Calculated properties

Calculations on diffusion of the pair of substitutional Mo and a vacancy on Si sites along the (011) twin boundary in MnP-type NiSi with r2SCAN (remark: not checked against measurements) yield a segregation energy from the same defect in bulk NiSi (negative if bound) of -0.63 eV.
Calculations on the Al–Al complex (Al_Sn–Al_Sn) in rutile stannic oxide (P42/mnm) (in its lowest form at each charge) with HSEsol (remark: not checked against measurements) yield a relaxation volume (charge 0) of -13.0 Å³.
With r2SCAN, we obtain for an In atom (bonded to 4 O; to 5 O without the defect; 2.41 Å from the defect) at an O vacancy (charge +2; the missing O was bonded to 2 In and 2 Zn; nearest metals Zn at 2.3 Å, In at 2.4 Å, In at 2.4 Å, Zn at 2.7 Å and In at 3.8 Å) in amorphous In-Zn oxide (In:Zn = 5:1) (remark: such values missed their lab check, which had only other elements; a learned potential made the glass) a quadrupole coupling C_Q of ¹¹⁵In of 163 MHz and a field-gradient asymmetry η of 0.44.
With r2SCAN, we obtain for an O atom (bonded to 2 Ga and 1 Zn; 3.34 Å from the defect) at interstitial H (charge -1; as a hydroxyl; nearest metals In at 2.4 Å, Zn at 2.4 Å, In at 2.5 Å, Ga at 2.6 Å and In at 3.1 Å) in amorphous In-Ga-Zn-O (In:Ga:Zn = 3:2:1) (remark: such values missed their lab check; a learned potential made the glass; metals trap two of the electrons, and in HSE06 such forms are almost never as stable as charge +1) a quadrupole coupling C_Q of ¹⁷O of 4.97 MHz and a field-gradient asymmetry η of 0.86.